First-principles data

IrFe3N (#221) | DFT-PBEsol | lowest optical phonon frequency at Γ (imaginary shown as negative) 111.2 1/cm